First-principles data

Calculations on BiILi2O6 (space group R-3) with r²SCAN yield an electron effective mass mn* (density of states) of 1.7 m0, an effective conduction band density of states (300 K) of 5.6e+19 cm^-3, an E_CB2 − E_CB1 of 2.43 eV, a hole eff. mass of 1.6 m0, an effective hole mass for density of states calculations of 3.9 m0 and a NV (300 K) of 1.9e+20 cm^-3.

Calculations on SrUO2(SeO3)2 (space group P-1) with r²SCAN yield an electron effective mass mn* (density of states) of 32 m0, an effective conduction band density of states (300 K) of 4.6e+21 cm^-3, an E_CB2 − E_CB1 of 0.06 eV, a hole eff. mass of 5.8 m0, an effective hole mass for density of states calculations of 8.5 m0 and a NV (300 K) of 6.2e+20 cm^-3.

With r2SCAN+rVV10, we obtain for C21H14N2O (space group P21) an electron effective mass mn* (density of states) of 11 m0, an effective conduction band density of states (300 K) of 9.3e+20 cm^-3, an E_CB2 − E_CB1 of 0.00 eV, a hole eff. mass of 3.1 m0, an effective hole mass for density of states calculations of 3.5 m0 and a NV (300 K) of 1.6e+20 cm^-3.

With r²SCAN, we obtain for FGaMoO4 (space group P4/nmm) an electron effective mass mn* (density of states) of 3.1 m0, an effective conduction band density of states (300 K) of 1.4e+20 cm^-3, an E_CB2 − E_CB1 of 0.50 eV, a hole eff. mass of 2.4 m0, an effective hole mass for density of states calculations of 2.4 m0 and a NV (300 K) of 9.3e+19 cm^-3.